DFT results

When Ga$_{8}$PAs$_{7}$ (space group R3m) (with the lattice vectors of In$_{8}$PAs$_{7}$) is calculated with PBE0, the computed E$_{g}$ is 0.40 eV.

We ran r2SCAN+rVV10 on PdGeTe$_{4}$ (space group P2/m) and found that its lowest optical-branch frequency at the BZ center (negative for an imaginary mode) is 64.79 cm^-1.

When Al$_{7}$Cu (space group C2/m) is calculated with DFT-r2SCAN, the room-temperature resistivity is 5.2 uOhm cm.

We ran MACE-MPA-0 (machine-learned potential) on NiTi$_{3}$ (space group P4/mmm) and found that its volume per atom is 15.3 Å³ per atom.